First-principles data

With PBEsol, we obtain for N2RhZr2 (space group I4/mmm, no. 139) an E_form of -1.6 eV atom⁻¹.
With r²SCAN+rVV10, we obtain for Ag2MgTe2 (space group P-3m1, no. 164) an E_form of -0.4 eV atom⁻¹.
Calculations on Ge2Rh2Sr (space group I4/mmm, no. 139) with r2SCAN yield an E_form of -0.8 eV atom⁻¹.
With r2SCAN, we obtain for NaO3Sb (space group Fd-3m, no. 227) an E_form of -1.7 eV atom⁻¹.
With HSE06, we obtain for alpha-Al2O3 an E_form of -3.2 eV atom⁻¹. When Al2O3 (R-3c) is measured, the formation enthalpy is -1675.7 kJ/mol (corundum, single crystal, 298.15 K, combustion calorimetry).
With r2SCAN, we obtain for Ca2AgAuSb2 (space group Pmc21) an E_form of -0.9 eV atom⁻¹.
Calculations on Au2O12S3 (space group P-1, no. 2) with r²SCAN+rVV10 yield an E_form of -0.9 eV atom⁻¹.
Calculations on CMg2Zr2 (space group P-3m1, no. 164) with r2SCAN yield an E_form of -0.5 eV atom⁻¹.
Calculations on NiAs-type SbTi with r²SCAN+rVV10 yield an E_form of -0.6 eV atom⁻¹. In the lab, it shows a formation enthalpy of -140.6 kJ/mol, or -0.7286 eV/atom (combustion calorimetry).
With r2SCAN, we obtain for LiSeY (space group R-3m, no. 166) an E_form of -1.3 eV atom⁻¹.
Calculations on Al3La2Zn (space group R-3m, no. 166) with r²SCAN+rVV10 yield an E_form of -0.5 eV atom⁻¹.
With r2SCAN, we obtain for LiScIrAl (space group F-43m) an E_form of -0.8 eV atom⁻¹.
With r2SCAN, we obtain for Bi2RbS4Tl (space group C2, no. 5) an E_form of -0.6 eV atom⁻¹.
With r2SCAN, we obtain for AlGaO4Si (space group Pna2_1, no. 33) an E_form of -2.6 eV atom⁻¹.
Calculations on HfS6Sn2 (space group P-3m1, no. 164) with r²SCAN+rVV10 yield an E_form of -0.9 eV atom⁻¹.
With PBEsol, we obtain for GeMgPt (space group F-43m, no. 216) an E_form of -0.6 eV atom⁻¹.
With r²SCAN+rVV10, we obtain for B4CaIr3 (space group P6_3/m, no. 176) an E_form of -0.4 eV atom⁻¹.
Calculations on TaVO5 (space group Cmcm) with r²SCAN+rVV10 yield an E_form of -2.7 eV atom⁻¹.
With r²SCAN+D4, we obtain for montroydite (HgO) (space group Pnma, no. 62) an E_form of -0.4 eV atom⁻¹. Experimentally, HgO (Pnma) has a formation enthalpy of -90.79 kJ/mol (298 K).
With r2SCAN, we obtain for GeInN3Zn (space group P2_1, no. 4) an E_form of -0.2 eV atom⁻¹.
With r2SCAN, we obtain for B2O6ZnZr (space group R-3, no. 148) an E_form of -2.7 eV atom⁻¹.
With r²SCAN+U, we obtain for CoKNi2O6 (space group Cmcm, no. 63) an E_form of -1.2 eV atom⁻¹.
With r2SCAN, we obtain for SrCu2Be3 (space group P6/mmm) an E_form of 0.1 eV atom⁻¹.
With r2SCAN, we obtain for K2Li3Sb (space group P-3m1, no. 164) an E_form of -0.4 eV atom⁻¹.
Calculations on I4In3Tl (space group Pm, no. 6) with r²SCAN+rVV10 yield an E_form of -0.6 eV atom⁻¹.
Calculations on LiSbSr (space group Pnma, no. 62) with r2SCAN yield an E_form of -1.1 eV atom⁻¹.
With r2SCAN, we obtain for B3FrO5 (space group P4_1, no. 76) an E_form of -2.5 eV atom⁻¹.
Calculations on N6Sm3Ta2 (space group I4/mmm, no. 139) with r2SCAN yield an E_form of -1.6 eV atom⁻¹.
With r²SCAN+rVV10, we obtain for AgBeF4Li (space group I-4, no. 82) an E_form of -2.7 eV atom⁻¹.
Calculations on Bi2MgO6Ti (space group P2_1/c, no. 14) with r2SCAN yield an E_form of -2.2 eV atom⁻¹.
Calculations on PbS (space group C2/m, no. 12) with r2SCAN yield an E_form of -0.6 eV atom⁻¹. Experiment gives PbS (Fm-3m) a formation enthalpy of -100.4 kJ/mol, or -0.5203 eV/atom (298 K).
Calculations on CsRbSn4 (space group F-43m) with r2SCAN yield an E_form of -0.1 eV atom⁻¹.